compound & space group & system & theory & remark & result \\
\hline
ruthenium–tungsten neutral-atom pair in isolation & - & projectile: Ru, target: W at rest, energy: lab frame, scattering: classical, potential: repulsive part, state: lowest found & scalar-relativistic r2SCAN & not checked against measurements & nuclear stopping cross section (at 155 eV) 332 eV Å²; nuclear stopping cross section (at 465 eV) 683 eV Å²; nuclear stopping cross section (at 1550 eV) 1370 eV Å²; nuclear stopping cross section (at 4649 eV) 2330 eV Å² \\
nitrogen substituting for oxygen in amorphous indium zinc oxide with In:Zn = 1:5 & - & charge -1, as a nitride ion, with N bonded to Zn at 2.09 Å, Zn at 2.11 Å, Zn at 2.12 Å, In at 2.17 Å, In at 2.20 Å & r2SCAN & a learned potential made the glass & highest harmonic wavenumber of the defect's atoms, with the host held 576 cm-1; Bader charge of that N -1.56 e \\
pre-reaction complex of the gas-phase reaction Si(CH3)3(OCH3) + Si(OH)(CH3)(OSiH3)2 → Si(CH3)(OSiH3)2(OSi(CH3)3) + CH3OH & - & singlet; second reactant: a molecular model of a silanol beside a methyl; surface modeled: a low-k organosilicate & PW6B95-D3(BJ)//ωB97X-D3(BJ) & not checked against measurements & enthalpy at 298 K relative to the separated reactants -39.6 kJ/mol \\
4H-SiC & - & boron-oxygen pair (B_C–O_C), 4H polytype, charge -1, on the C site with 4 Si at 1.89 Å, atom: B with 4 Si at 1.92 to 1.99 Å, part of the defect & HSE06 ΔSCF on r2SCAN geometries & such values missed their lab check, which had only other elements & core-level B 1s binding-energy shift (relative to B on Si's site at charge -1) -3.58 eV \\
gas-phase reaction AlH2(SiMe3) → AlH + SiHMe3 & - & - & transition-state theory on CCSD(T)//PBE0-D3(BJ) & not checked against measurements & log10 of the high-pressure rate constant in s⁻¹ (200 °C) -5.5; log10 of the high-pressure rate constant in s⁻¹ (300 °C) -2.4; log10 of the high-pressure rate constant in s⁻¹ (400 °C) -0.2 \\
gas-phase reaction In(NiPr2)3 → In(NHiPr)(NiPr2)2 + propene & - & - & ωB97M(2)//PBE0-D3(BJ) & not checked against measurements & activation enthalpy at 298 K (one step) 245.9 kJ/mol \\
gaseous SbCl2 & - & name: antimony dichloride & ωB97X-D3(BJ) & - & Hirshfeld charge on the Sb atom 0.36 e; Hirshfeld charge on each Cl atom -0.18 e; Hirshfeld spin population on the Sb atom 0.84; Hirshfeld spin population on each Cl atom 0.08 \\
Y impurity replacing Hf at the 180° DW on (010) in the polar o-phase (Pca2_1) of Hf0.5Zr0.5O2 & - & tetragonal motif maintained, polar layers lined up, layer-by-layer cation alternation along the c axis, -1 charge state, defect at x = 0, y = 0, z = 0 of the nonpolar parent cell, 1 defect per 53 Å² of domain wall & r2SCAN+rVV10 & - & shortest bond of Y (at its best place at the wall) 2.20 Å; Bader charge of Y (at its best place at the wall) 2.25 e; shortest bond of Y (in its preferred domain) 2.16 Å; Bader charge of Y (in its preferred domain) 2.25 e \\
chlorine–strontium neutral-atom pair in isolation & - & lowest-energy electronic solution found, classical scattering integral over the repulsive part of the pair potential, energy as ECM & scalar-relativistic CCSD(T) & not checked against measurements & momentum-transfer cross section (at 100 eV) 4.30 Å²; momentum-transfer cross section (at 300 eV) 2.49 Å²; momentum-transfer cross section (at 1000 eV) 1.18 Å²; momentum-transfer cross section (at 3000 eV) 0.562 Å² \\
amorphous In-Ga mixed oxide with a molar In-to-Ga ratio of 3:1 & - & O atom (bonded to 2 In and 1 Ga; 2.92 Å from the defect) at an O vacancy holding one H (charge -1; as H on metal; the missing O was bonded to 3 In and 1 Ga; nearest metals Ga at 1.3 Å, In at 1.7 Å, In at 2.6 Å, In at 2.6 Å and In at 3.7 Å) & r2SCAN & such values missed their lab check; a learned potential made the glass; metals trap two of the electrons, and in HSE06 such forms are almost never as stable as charge +1 & quadrupole coupling C_Q of ¹⁷O 4.31 MHz; field-gradient asymmetry η 0.69 \\
Pca2₁ ZrO2 with 6.25% Ce on the cation sites & - & zero external stress, one special quasi-random Zr30Ce2O64 cell, domain-wall-free switching with interchange of the spacer and polar layers & LDA & the same calculation in r2SCAN+rVV10 missed its lab check; real films switch at far lower fields & intrinsic coercive field from the path's steepest slope (forward) 8.2 MV/cm; intrinsic coercive field from the path's steepest slope (backward) 8.2 MV/cm \\
SiFCH3* → SiCH3* + F* on the Si-terminated NiSi2(111) surface & - & - & r2SCAN+rVV10//rev-vdW-DF2 & the same calculation in rev-vdW-DF2 missed its lab check & activation barrier from the adsorbed reactant 0.49 eV \\
monoclinic ZrO2 & - & silicon-hydrogen pair (Si_Zr–H_i), charge +1, atom: Si with 4 O at 1.62 to 1.69 Å, part of the defect & PBEsol ΔSCF on r2SCAN geometries & such values missed their lab check; the frozen core may make Si's shifts 10 to 20% too large & core-level Si 2p binding-energy shift (relative to Si on Zr's site at charge 0) -0.09 eV \\
bare Ru(0001) & - & C atom (in C5H5; bonded to H and 2 C, and to Ru of the surface; one of 4 alike) of the adsorbed product of the step RuCp2 → Ru(C5H5)* + C5H5*, coverage 0.99 per nm² & RPBE ΔSCF on r2SCAN+rVV10 geometries & its lab check passed, but had no case like this; the product may have lower forms & core-level C 1s binding energy (from the Fermi level, calibrated to one measured line) 284.03 eV \\
TaC & Fm-3m & cleavage on the (110) plane, cut between atomic planes 1.58 Å apart, with Ta and C outermost on both sides & r2SCAN & not checked against measurements; r2SCAN probably overstates the clean faces' magnetism & rigid work of separation (both faces together, unrelaxed) 7.85 J/m²; peak traction (in rigid separation) 53.4 GPa; opening at the peak traction 0.56 Å; rigid work of separation per broken bond 1.72 eV \\
Mo & Im-3m & generalized stacking fault at half the 1/2[1-11] slip vector on (110), supercell of reduced length & PBEsol on r2SCAN geometries & not checked against measurements & generalized stacking fault energy 1492 mJ/m² \\
1T-HfS2 & - & carbon at an interstitial site (C_i), optimal growth conditions for doping, C at 0 eV on a chemical-potential scale where the pure element is 0 & r2SCAN+rVV10 with HSE06 band edges & a lower state may be missing; not checked against measurements & formation energy with Fermi level at valence band top (charge +4) 1.73 eV; formation energy with Fermi level at valence band top (charge +3) 2.22 eV; formation energy with Fermi level at valence band top (charge +2) 2.61 eV; formation energy with Fermi level at valence band top (charge +1) 3.22 eV; formation energy with Fermi level at valence band top (charge 0) 3.91 eV; formation energy with Fermi level at valence band top (charge -1) 4.87 eV \\
clean (111) surface of platinum & - & one impact of a neutral 6.8 eV Xe atom, target at 0 K, bombarded at 30° to the normal, line of incidence 0.83 and 1.94 Å from two Pt atoms in the top surface plane, depth zero at the highest host atom, negative on the vacuum side & r2SCAN molecular dynamics & one trajectory, not a mean & kinetic energy of the projectile (at 1.3 fs) 6.86 eV; kinetic energy of the projectile (at 24 fs) 6.90 eV; kinetic energy of the projectile (at 44.4 fs) 6.86 eV; kinetic energy of the projectile (at 65.1 fs) 6.45 eV; kinetic energy of the projectile (at 87.2 fs) 4.41 eV; kinetic energy of the projectile (at 103.4 fs) 1.41 eV \\
a-TiO2 slab with 4.1 surface OH per nm² & - & reaction O-[C3H9Si]* + MoCl5 → O-MoCl4* + [C3H9Si]Cl at a full inhibitor layer of (dimethylamino)trimethylsilane (bound by SiMe3(NMe2) + H* → SiC3H9* + C2H7N; 3.4 per nm²), less one molecule per cell,, surface cell area 1.46 nm², p = 10 Pa & transition-state theory on optB88-vdW//r2SCAN+rVV10 & not checked against measurements; from a constrained structure, not a true saddle; one patch of a glass that a learned potential made; the true top may be higher; with estimated vibrations & Arrhenius activation energy of the reaction from the adsorbed state (400 °C) 0.22 eV; log10 of the rate constant of the reaction from the adsorbed state in s⁻¹ (400 °C) 11.5; log10 of the reverse rate constant in s⁻¹ (400 °C) 9.9; log10 of the reaction probability per collision (400 °C) -0.3 \\
gas-phase dissociation GaH(OMe)2⁻ → GaH(OMe)⁻ + OCH3 & - & - & ωB97M-V//ωB97X-D3(BJ) & not checked against measurements & dissociation energy at 0 K 2.61 eV \\
In2O3 in the amorphous phase & - & O atom (bonded to 3 In at 2.04 to 2.09 Å), quenched structure 2, no defects & r2SCAN & such values missed their lab check; a learned potential made the glass & quadrupole coupling C_Q of ¹⁷O 5.32 MHz; field-gradient asymmetry η 0.46 \\
V_O with added N near the a-HfO2/a-InGaZn4O7 interface & - & a-InGaZn4O7 side of interface 2, d = 0.9 Å & HISS & one site in one model; shallow levels aren't counted; includes a wider rearrangement of the stack & stable charge with the Fermi level at the VBM of amorphous InGaZn4O7 4 e; stable charge with the Fermi level at the CBM of amorphous InGaZn4O7 -1 e \\
Si & - & gallium-iron pair (Ga_Si–Fe_i), charge 0, spin 3/2, about C3v symmetry, nucleus: Si with 4 Si at 2.34 to 2.36 Å, 4.79 Å from the atom with the most spin, mean of 3 alike & PBEsol on HSE06 geometries & - & net spin on the atom (in its Voronoi cell) 0.011 electrons \\
gas-phase reaction [LiCl]2 → 2 LiCl & - & - & r2SCAN-D4//PBE0-D3(BJ) & - & dissociation enthalpy at 298 K 209.0 kJ/mol \\